{"formula": "Cu2Si", "sg": "Fm-3m, cubic", "xc": "DFT (LDA)", "elastic constant C44 [GPa]": 48.17, "Poisson's ratio (Hill average)": 0.383, "longitudinal speed of sound in a polycrystal [km/s]": 5.413, "transverse speed of sound in a polycrystal [km/s]": 2.354, "elastic Debye temperature [K]": 334.7}
{"formula": "TiAuZnAl", "sg": "F-43m", "xc": "DFT-PBEsol", "elastic constant C44 [GPa]": 52.30, "Drude plasma energy (mean over directions) [eV]": 3.583, "resistivity times mean free path, ρλ (mean over directions) [10⁻¹⁶ Ω m²]": 12.95, "Poisson's ratio (Hill average)": 0.435}
{"formula": "Ta2Ti2Ru", "sg": "I4/mmm", "xc": "MACE-MPA-0 (machine-learned potential)", "elastic constant C44 [GPa]": 63.95, "Poisson's ratio (Hill average)": 0.328, "longitudinal speed of sound in a polycrystal [km/s]": 4.466, "transverse speed of sound in a polycrystal [km/s]": 2.261, "elastic Debye temperature [K]": 295.4}
{"formula": "WAg2Cu", "sg": "P4/mmm", "xc": "EAM (force field)", "elastic constant C44 [GPa]": 62.24, "Poisson's ratio (Hill average)": 0.379, "longitudinal speed of sound in a polycrystal [km/s]": 4.081, "transverse speed of sound in a polycrystal [km/s]": 1.802, "elastic Debye temperature [K]": 239.5}
{"formula": "Zr3N", "sg": "R-3c, rhombohedral", "xc": "MACE-MPA-0 (machine-learned potential)", "elastic constant C44 [GPa]": 60.04, "Poisson's ratio (Hill average)": 0.319, "longitudinal speed of sound in a polycrystal [km/s]": 5.646, "transverse speed of sound in a polycrystal [km/s]": 2.913, "elastic Debye temperature [K]": 369.1}
{"formula": "Hg2Cd3SeTe4", "sg": "I-4m2, tetragonal", "xc": "PET-OMat-S+D3(BJ) (machine-learned potential)", "elastic constant C44 [GPa]": 17.10, "Poisson's ratio (Hill average)": 0.368, "longitudinal speed of sound in a polycrystal [km/s]": 2.930, "transverse speed of sound in a polycrystal [km/s]": 1.338, "elastic Debye temperature [K]": 139.0}
{"formula": "Sn4Se5", "sg": "I4/m", "xc": "MACE-MPA-0 (machine-learned potential)", "elastic constant C44 [GPa]": 10.92, "Poisson's ratio (Hill average)": 0.299, "longitudinal speed of sound in a polycrystal [km/s]": 3.196, "transverse speed of sound in a polycrystal [km/s]": 1.711, "elastic Debye temperature [K]": 187.7}
{"formula": "Ba4CaS5", "sg": "R-3m", "xc": "MACE-MPA-0 (machine-learned potential)", "elastic constant C44 [GPa]": 31.34, "Poisson's ratio (Hill average)": 0.257, "longitudinal speed of sound in a polycrystal [km/s]": 4.504, "transverse speed of sound in a polycrystal [km/s]": 2.574, "elastic Debye temperature [K]": 269.4}
{"formula": "SnCuSr", "sg": "P6_3/mmc, hexagonal", "xc": "PET-OMAD-S (machine-learned potential)", "elastic constant C44 [GPa]": 22.55, "Poisson's ratio (Hill average)": 0.346, "longitudinal speed of sound in a polycrystal [km/s]": 3.282, "transverse speed of sound in a polycrystal [km/s]": 1.591, "elastic Debye temperature [K]": 179.0}
{"formula": "lithium hexafluorotitanate", "sg": "P-31m, trigonal", "xc": "SevenNet-0 (machine-learned potential)", "elastic constant C44 [GPa]": 31.52, "Poisson's ratio (Hill average)": 0.263, "longitudinal speed of sound in a polycrystal [km/s]": 5.671, "transverse speed of sound in a polycrystal [km/s]": 3.217, "elastic Debye temperature [K]": 483.6}
{"formula": "Au5Ti", "sg": "P-62m, hexagonal", "xc": "DFT-HSE06", "elastic constant C44 [GPa]": 29.07, "Poisson's ratio (Hill average)": 0.382, "longitudinal speed of sound in a polycrystal [km/s]": 3.520, "transverse speed of sound in a polycrystal [km/s]": 1.537, "elastic Debye temperature [K]": 200.5}
{"formula": "Pd8Ga", "sg": "I4/mmm", "xc": "GFN1-xTB (tight binding)", "elastic constant C44 [GPa]": 33.84, "Poisson's ratio (Hill average)": 0.434, "longitudinal speed of sound in a polycrystal [km/s]": 3.872, "transverse speed of sound in a polycrystal [km/s]": 1.324, "elastic Debye temperature [K]": 180.1}